DFT results

[r²SCAN+rVV10] clean (100) surface of TiN, MoO2Cl2 adsorbed on a full inhibitor layer of trimethoxy(phenyl)silane (bound by SiPh(OMe)3 → SiC8H11O2* + CH3O*; 1.1 per nm²), less one molecule per cell,, 1.78 nm² cell: shortest Mo–O distance between the molecule and an inhibitor (Mo in the molecule, O in the inhibitor) = 2.09 Å, shortest O–Ti distance between the molecule and the surface (O in the molecule, Ti in the surface) = 1.92 Å, Mo height of the precursor above the pristine layer's top heavy atom = -1.0 Å, Bader net charge of the adsorbate = -1.23 e
[r²SCAN+rVV10] bare Pt(111) surface, MoO2Cl2 adsorbed on a full inhibitor layer of acetylacetone (enol) (bound by Hacac → C5H7O2* + ½ H2; 2.4 per nm²), 1.67 nm² cell: shortest Mo–O distance between the molecule and an inhibitor (Mo in the molecule, O in the inhibitor) = 2.28 Å, Mo height of the precursor above the pristine layer's top heavy atom = 1.8 Å, Bader net charge of the adsorbate = -0.16 e
[r²SCAN+rVV10] amorphous Al2O3 with 7.2 OH per 100 Å² of surface, MoCl5 adsorbed on a full inhibitor layer of HCOOH (bound by HCOOH + OH* → CHO2* + H2O; 4.5 per nm²), 1.11 nm² cell (remark: one patch of a glass that a learned potential made; the slab has a lower form): shortest Mo–O distance between the molecule and an inhibitor (Mo in the molecule, O in the inhibitor) = 2.13 Å, Mo height of the precursor above the pristine layer's top heavy atom = 1.0 Å, Bader net charge of the adsorbate = -0.14 e
[r²SCAN+rVV10] amorphous HfO2 with 6.7 OH per nm², MoCl5 adsorbed on a full inhibitor layer of acetic acid (bound by AcOH + OH* → C2H3O2* + H2O; 6.7 per nm²), 1.19 nm² cell (remark: one patch of a glass that a learned potential made): shortest Mo–O distance between the molecule and an inhibitor (Mo in the molecule, O in the inhibitor) = 2.09 Å, Mo height of the precursor above the pristine layer's top heavy atom = 1.4 Å, Bader net charge of the adsorbate = -0.16 e
[r²SCAN+rVV10] amorphous SiO2 with 4.1 OH per nm², MoO2Cl2 adsorbed on a full inhibitor layer of methanesulfonic acid (bound by MeSO3H + OH* → CH3SO3* + H2O; 3.4 per nm²), 1.45 nm² cell (remark: one patch of a glass that a learned potential made; the slab has a lower form): shortest Mo–O distance between the molecule and an inhibitor (Mo in the molecule, O in the inhibitor) = 2.86 Å, Mo height of the precursor above the pristine layer's top heavy atom = -0.2 Å, Bader net charge of the adsorbate = 0.00 e
[r²SCAN+rVV10] NH2/NH-terminated amorphous Si3N4 (4.3 NH2/nm², 4.3 NH/nm²), tetrakis(dimethylamido)molybdenum adsorbed on a full inhibitor layer of acetylacetone (enol) (bound by Hacac + NH2* → C5H7O2* + NH3; 3.4 per nm²), 1.16 nm² cell (remark: one patch of a glass that a learned potential made; the slab has a lower form): shortest Mo–O distance between the molecule and an inhibitor (Mo in the molecule, O in the inhibitor) = 2.07 Å, Mo height of the precursor above the pristine layer's top heavy atom = 2.2 Å, Bader net charge of the adsorbate = 0.31 e